Simulation summary

When Th3Pt4 in R-3 is calculated with r²SCAN, the volume per atom is 22.7 Å^3/atom.

We ran r2SCAN+rVV10 on tetragonal Rb₂PtCl₄F₂ in I4/mmm and found that its volume per atom is 24.0 Å^3/atom.

When cubic KBaN in F-43m is calculated with r²SCAN, the volume per atom is 24.4 Å^3/atom.

We ran r2SCAN+rVV10 on orthorhombic PtSnSe in Pmn2₁ and found that its volume per atom is 21.6 Å^3/atom.

We ran r²SCAN on rhombohedral ScGaO₃ in R3m and found that its volume per atom is 11.0 Å^3/atom.

When rhombohedral KNaH₂ in R-3m is calculated with r2SCAN+rVV10, the volume per atom is 17.7 Å^3/atom.

We ran r2SCAN+rVV10 on trigonal Na₂Al₂Sb₂O₇ in P-3m1 and found that its volume per atom is 15.5 Å^3/atom.

We ran GGA-PBEsol on Sc2TcAl in P4/mmm and found that its volume per atom is 17.7 Å^3/atom.